ωB97X-D3(BJ) run on transition state of the gas-phase reaction HfCpCl3 + cyclo[OSiH2OSiH2OSiH2] → Hf(OSiH2OSiH2OSiH2(cyclo[CHCHCHCHCH]))Cl3, singlet path; second reactant: a molecular model of a siloxane ring of three Si; surface modeled: silica (remark: another of the model's groups binds in the highest saddle, which may lie too low) finished: Mayer bond order (MBO) of the Si–C bond being formed = 0.33